{"compound": "anti-ThCr2Si2-type BiLa2O2", "system": "strontium atom occupying a bismuth lattice site, 1-in-5 replacement", "method": "r2SCAN", "cell length a [Å]": 4.164, "c [Å]": 13.99, "mean distance between the dopant and its 20 nearest neighbours [Å]": 3.857, "relative variation of the volume per atom [%]": 2.530}
{"compound": "Ba3SiO5 (tribarium silicate)", "space_group": "I4/mcm, tetragonal", "system": "silver atom occupying a silicon lattice site, 1-in-4 replacement", "method": "r2SCAN", "cell length a [Å]": 7.284, "c [Å]": 11.66, "mean distance between the dopant and its 4 nearest neighbours [Å]": 1.995, "relative variation of the volume per atom [%]": 2.969}
{"compound": "In3Ga2PSb4", "space_group": "Imm2", "system": "As substituting for Sb (site 1 of 4), 1 in 12", "method": "r2SCAN", "cell length a [Å]": 4.386, "lattice parameter b [Å]": 4.400, "c [Å]": 31.26, "mean distance between the dopant and its 4 nearest neighbours [Å]": 2.522, "relative variation of the volume per atom [%]": -1.502}
{"compound": "CuPdPtCo", "space_group": "P4mm, tetragonal", "system": "lithium atom occupying a copper lattice site, 1-in-8 replacement", "method": "r2SCAN", "cell length a [Å]": 2.722, "c [Å]": 7.176, "mean distance between the dopant and its 12 nearest neighbours [Å]": 2.673, "relative variation of the volume per atom [%]": -0.018}
{"compound": "Al2Fe3W2", "space_group": "R3m, rhombohedral", "system": "zinc atom occupying an iron lattice site (site 1 of 3), 1-in-12 replacement", "method": "PBEsol", "cell length a [Å]": 4.053, "c [Å]": 19.73, "mean distance between the dopant and its 11 nearest neighbours [Å]": 2.615, "relative variation of the volume per atom [%]": 1.444}
{"compound": "FeRuSi", "space_group": "Cmcm, orthorhombic", "system": "cobalt atom occupying an iron lattice site, 25% Co-doped", "method": "PBEsol", "cell length a [Å]": 3.786, "lattice parameter b [Å]": 8.151, "c [Å]": 4.649, "mean distance between the dopant and its 12 nearest neighbours [Å]": 2.553, "relative variation of the volume per atom [%]": -0.373}
{"compound": "Co2P2O7 (cobalt pyrophosphate)", "space_group": "C2/m, monoclinic", "method": "r2SCAN", "cell length a [Å]": 6.522, "lattice parameter b [Å]": 8.348, "c [Å]": 4.473}
{"compound": "Cu2HgSiSe2Te2", "space_group": "Fmm2", "system": "In substituting for Hg, 1 in 4", "method": "r2SCAN", "cell length a [Å]": 8.586, "lattice parameter b [Å]": 8.485, "c [Å]": 11.18, "mean distance between the dopant and its 4 nearest neighbours [Å]": 2.840, "relative variation of the volume per atom [%]": 0.666}
{"compound": "Mn4NbZr", "space_group": "F-43m, cubic", "method": "r2SCAN", "cell length a [Å]": 7.001}
{"compound": "Ga3N2As", "space_group": "P63mc, hexagonal", "system": "manganese atom occupying a gallium lattice site (next to 4 N), 1-in-24 replacement", "method": "r2SCAN", "cell length a [Å]": 3.433, "c [Å]": 17.27, "mean distance between the dopant and its 4 nearest neighbours [Å]": 2.137, "relative variation of the volume per atom [%]": -0.083}
{"compound": "W3NbS3Se5", "space_group": "Pm, monoclinic", "system": "nitrogen atom occupying a sulfur lattice site (site 2 of 3), 1-in-6 replacement", "method": "r2SCAN+rVV10", "cell length a [Å]": 5.681, "lattice parameter b [Å]": 3.282, "c [Å]": 12.81, "mean distance between the dopant and its 3 nearest neighbours [Å]": 2.005, "relative variation of the volume per atom [%]": -0.848}
{"compound": "AlIn7P8", "space_group": "Fmm2, orthorhombic", "system": "tellurium atom occupying a phosphorus lattice site (site 4 of 4), 12.5% Te-doped", "method": "r2SCAN", "cell length a [Å]": 8.371, "lattice parameter b [Å]": 17.11, "c [Å]": 11.88, "mean distance between the dopant and its 4 nearest neighbours [Å]": 2.865, "relative variation of the volume per atom [%]": 6.264}